Calculations on Co3InN (Pm-3m) with BEEF-vdW yield a V/N of 11.6 Å³ per atom.

Calculations on Ag2CdSnBr6 (R3) with PET-MAD-S 1.6 (machine-learned potential) (remark: without LO-TO splitting) yield a top zone-centre optical mode of 154 1/cm.

With WC, we obtain for RbGaPH (P3m1) a calculated Eg of 1.51 eV.

With PBEsol, we obtain for YScSn2 (Pm) a density of states N(E) averaged over approximately EF ± 0.4 eV of 0.591 states/eV per atom.

With HSE06@PBE, we obtain for K2PdSe2 (Immm) a calculated Eg of 1.47 eV.

Calculations on AgRhTe2 (R-3m) with r2SCAN yield a lowest ω_opt(Γ) (< 0 if imaginary) of 45.63 1/cm.

Calculations on SnCd4Se5 (I-4) with PBEsol (remark: without LO-TO splitting) yield a top zone-centre optical mode of 182 1/cm.

Calculations on MgZnSn2As4 (I-4) (+2% biaxial strain parallel to (100), zero out-of-plane strain) with PBEsol yield a lowest ω_opt(Γ) (< 0 if imaginary) of 61.15 1/cm.

With HSE06, we obtain for Mg4ZnCdSe6 (C2/m) (remark: without LO-TO splitting) a top zone-centre optical mode of 322 1/cm.

With MS-B86bl, we obtain for Co4ZrTaSi4 (Cmmm) (+1.6% biaxial strain in the (001) plane) a density of states N(E) averaged over approximately EF ± 0.2 eV of 0.417 states/eV per atom, a strain-induced change in total energy of 9.105 meV per atom and a ⟨σ∥⟩ (tension positive) of 6.986 GPa.

With PBEsol, we obtain for R-Nb2O5 (C2/m) (-2% uniaxial strain along [001]) an ε(0) of 53.4. Measurements on unstrained Nb2O5 (amorphous) find a static permittivity of 41.4 (ac value).

Calculations on InAuNiSn (P3m1) with HSE06 yield a formation enthalpy of -0.22 eV per atom.

With LDA, we obtain for CaY2O4 (Fd-3m) an average electronic part of the relative permittivity of 3.770, an orientationally averaged refractive index in the long-wavelength limit of 1.942 and a ne − no of 0.000.

Calculations on KNa4CuO2Se (P4/mmm) with LDA yield a formation enthalpy of -1.20 eV per atom.

Calculations on CrCuTe4 (P2/m) (+1.5% isotropic strain within the (100) plane) with MACE-MPA-0 (machine-learned potential) yield a lowest ω_opt(Γ) (< 0 if imaginary) of 46.58 1/cm.

With HSE06, we obtain for Rb2InBiI6 (R-3) a calculated smallest direct gap of 1.456 eV.